Simulation summary

We ran r2SCAN+rVV10, without spin-orbit coupling, at 300 K on CuSi2P3 (P31) and found that its density-of-states mass of the electrons is 1.93 mₑ and its density-of-states mass of the holes is 0.60 mₑ. When GaGeCN (P3m1) (temperature: 300) is calculated with r2SCAN meta-GGA, the lattice thermal conductivity along c at 300 K by the Boltzmann equation in r2SCAN is 163.11 W/(m K). When V2Te2O7F2 (P-1) is calculated with r2SCAN+U+rVV10 (remark: without scattering by spins), the lattice thermal conductivity along a at 300 K by the Boltzmann equation in r2SCAN+U is 2.60 W/(m K), the lattice thermal conductivity along b at 300 K by the Boltzmann equation in r2SCAN+U is 1.21 W/(m K), the lattice thermal conductivity along c at 300 K by the Boltzmann equation in r2SCAN+U is 2.70 W/(m K), the mean lattice thermal conductivity with one isotope of each element at 300 K by the Boltzmann equation in r2SCAN+U is 2.15 W/(m K) and the lattice thermal conductivity in its best direction at 300 K by the Boltzmann equation in r2SCAN+U is 2.86 W/(m K). When ordered Hg0.5Zn0.5O (R-3m) is calculated with HSE06 hybrid DFT, the computed band gap is 2.4 eV. We ran r2SCAN meta-GGA on the (0001) facet of Mg6B2N (P-6m2) and found that its surface energy is 0.7 J/m2. We ran r2SCAN0 on sodium hexafluorohafnate (P-3m1) and found that its magnetic moment is 0.0 μB/atom. We ran r2SCAN meta-GGA on the (001) facet of SmWO3N (P-1) and found that its surface energy is 0.8 J/m2. When the (100) facet of Ba2HfTaO6 (Fm-3m) (another termination) is calculated with r2SCAN meta-GGA, the work function is 2.0 eV.